Simulation summary

1. Ru(0001) (clean), band of the symmetric Ru-O stretch of O bonded to three Ru (one mode per cell) at the reacting site after the step MoO2Cl2 → MoOCl2* + O*, 1.0 nm² cell: r2SCAN+rVV10 (remark: not checked against measurements; the product may have lower forms) infrared intensity (per cell, field normal to the surface) 2.1 km/mol
2. an extra La atom in amorphous SiO2, Fermi level at mid-gap: DD-PBE0 on r2SCAN geometries (remark: not checked against measurements; a learned potential made the glass) most stable charge state 1 e
3. amorphous InGaZnO4 quenched at 270 K/ps, O atom (bonded to 2 In, 1 Ga and 1 Zn; 3.34 Å from the defect) at an O vacancy (charge +2; the missing O was bonded to 3 In and 1 Zn; nearest metals In at 1.8 Å, Zn at 2.2 Å, In at 2.4 Å, In at 2.6 Å and Zn at 3.3 Å): DFT-r2SCAN (remark: such values missed their lab check; a learned potential made the glass; includes a lasting rearrangement of the glass) quadrupole coupling C_Q of ¹⁷O -1.77 MHz, field-gradient asymmetry η 0.69
4. a single Sb adatom on Mo(110): transition-state theory on PBEsol with r2SCAN+rVV10's prefactor (remark: the same calculation in r2SCAN+rVV10 missed its lab check on barriers) rate per path of hopping in the easiest direction (25 °C) 180 s⁻¹, rate per path of hopping in the easiest direction (100 °C) 18000 s⁻¹, rate per path of hopping in the easiest direction (250 °C) 3.7e+06 s⁻¹, rate per path of hopping in the easiest direction (400 °C) 6.9e+07 s⁻¹
5. clean rutile SnO2(110), Cl atom (in Cl3Hf; bonded to Hf, and to Sn of the surface; one of 2 alike) of the adsorbed product of the step HfCl4 → HfCl3* + Cl*, coverage 0.78 per nm²: HSE06 ΔSCF on r2SCAN+rVV10 geometries (remark: not checked against measurements; the product may have lower forms) core-level Cl 2p3/2 binding-energy shift (relative to Cl bonded to Hf in gaseous HfCl4) -0.59 eV
6. non-crystalline HfO2 with 6.7 surface OH groups per square nanometer, reaction [C6H6N]* + Hf(MeCp)2Me(OMe) → Me* + [C6H6N]Hf(MeCp)2(OMe) (Hf(MeCp)2Me(OMe) = methoxo(methyl)bis(methylcyclopentadienyl)hafnium) at a full inhibitor layer of aniline (bound by aniline + OH* → C6H6N* + H2O; 4.2 per nm²), less one molecule per cell,, 1.19 nm² cell, gas at 10 Pa: transition-state theory on rev-vdW-DF2//r2SCAN+rVV10 (remark: not checked against measurements; one patch of a glass that a learned potential made; with estimated vibrations) log10 of the rate constant of the reaction from the adsorbed state in s⁻¹ (250 °C) -12.0
7. amorphous gallium-zinc oxide (5:1 Ga:Zn), O atom (bonded to 2 Ga and 1 Zn; 2.70 Å from the defect) at interstitial H (charge -1; as H on metal; nearest metals Ga at 1.6 Å, Ga at 2.5 Å, Ga at 2.8 Å, Ga at 3.0 Å and Ga at 3.3 Å): LAK on r2SCAN geometries (remark: such values missed their lab check; a learned potential made the glass; usually not the lowest form at this charge) quadrupole coupling C_Q of ¹⁷O 6.04 MHz
8. α-Al2O3 (space group R-3c), Zr on Al's site: DFT-HSE06 (remark: a charge may not be stable; this method missed its lab check) lowest stable charge -2 e
9. wurtzite aluminum nitride, O_N–S_N pair, charge 0, atom: S with 4 Al at 2.19 to 2.37 Å and 1 O at 2.71 Å, part of the defect: r2SCAN ΔSCF (remark: such values missed their lab check, which had only other elements) core-level S 2p binding-energy shift (relative to S on N's site at charge +1) -0.82 eV, initial-state part of the S 2p shift (relative to S on N's site at charge +1) -0.78 eV, final-state (screening) part of the S 2p shift (relative to S on N's site at charge +1) -0.04 eV
10. 3C-SiC (F-43m) with P on 6.25% of the Si sites (3.0×10²¹ cm⁻³), periodic array of neutral dopants, at the undoped r2SCAN lattice, no spin-orbit coupling: TASK on r2SCAN geometries (remark: not checked against measurements) Fermi level above the conduction band edge (undoped host with as many electrons in rigid bands) 1.031 eV, density of states at the Fermi level (undoped host with as many electrons in rigid bands) 5.2e+21 per eV per cm³
11. B_i in amorphous WN, relaxed from the largest voids, mean over sites: PBEsol on r2SCAN geometries (remark: the same calculation in r2SCAN missed its lab check; a learned potential made the glass; the glass settled further at some sites; single hops understate the barrier to diffusion) barrier of the easiest single hop 1.35 eV, solution energy at the easiest hop's saddle (against bulk B) 1.37 eV
12. methylated amorphous SiO2 with 2.8 × 10¹⁴ Si-CH3/cm² and 1.4 × 10¹⁴ OH/cm² (SiOCH model), trimethylamine adsorbed, 1.45 nm² cell: rev-vdW-DF2//r2SCAN+rVV10 (remark: not checked against measurements; one patch of a glass that a learned potential made; the slab may have a lower form) molecular adsorption energy (negative if bound) -0.78 eV
13. amorphous Si3N4 film surface with NH2 and NH site densities of 4.3 and 4.3 nm⁻², respectively, reaction N-H* + HfCl4 → N-HfCl3* + HCl at a full inhibitor layer of benzotriazole (bound by benzotriazole + NH2* → C6H4N3* + NH3; 3.4 per nm²), less one molecule per cell,, 1.16 nm² cell, gas at 10 Pa: transition-state theory on ωB97M-V//r2SCAN+rVV10 (remark: not checked against measurements; from a constrained structure, not a true saddle; its edge-sharing tetrahedra may be unusually reactive; one patch of a glass that a learned potential made; the slab has a lower form; with estimated vibrations) log10 of the rate constant of the reaction from the adsorbed state in s⁻¹ (250 °C) 0.6
14. dissociation of adsorbed Ta(NH3)F5 to adsorbed TaF5 and NH3 on N-terminated ε-TaN(10-11): RPBE//rev-vdW-DF2 (remark: the barrier may be far too high, as the path may not begin at the reactant's lowest pose) activation barrier from the adsorbed reactant 1.15 eV
15. 4H-silicon carbide, Nb_C, 4H polytype, quasi-cubic (k) C site, charge +1, Nb relaxed off the site: DFT-r2SCAN displacement of Nb from the lattice site 0.97 Å
16. Cl substituting for Al at the Σ3 (112)[1-10] symmetric tilt grain boundary in CsCl-type RuAl, 1.15 solute atoms per nm²: DFT-PBEsol (remark: not checked against measurements) segregation energy from the same sort of site in bulk RuAl (negative if bound) (most stable site) -0.85 eV